optPBE-vdW predicts that the (100) surface of PbTe3 (space group P4/nmm) (13.4 Å film) (remark: doubtful: the reference from which the result counts may be unsound) has a surface energy of 0.26 J/m2.
PBEsol gives the monoclinic PbCdOCl2(010) surface (space group P21/c, monoclinic) (12.1 Å film) a surface energy of 0.18 J/m2.